Calculated properties

r2SCAN+U predicts that the neutral O vacancy (VO) in Ni2CrO2(BO3) ludwigite (under oxygen-rich conditions) has a formation energy E_f of 5.12 eV.
r2SCAN predicts that double perovskite barium indium niobate has a crystal density of 6.70 g/cm^3, an energy relative to the most stable decomposition products of -61 meV atom⁻¹ and an E_coh per atom of 5.88 eV/atom.
HSE06 gives monoclinic La2O2(O2) (C2/m) a calculated minimum direct band gap of 5.45 eV.
r2SCAN gives orthorhombic Ca2ZrO4 (Pbam) a heat of formation of -3.50 eV/atom.